First-principles data

Task: estimate the HSE06 result for a missing Zr atom (v$_{\mathrm{Zr}}$) in monoclinic zirconia (P2$_{1}$/c, #14) (charge -1, spin 1/2, about C1 symmetry, nucleus: Zr with 7 O at 2.04 to 2.39 Å, 3.34 Å from the atom with the most spin) (remark: the state is in doubt; the isotropic part is numerically unsure by about 3 MHz; the isotropic part lacks core polarization).
Answer: isotropic ⁹¹Zr hyperfine coupling a 2.61 MHz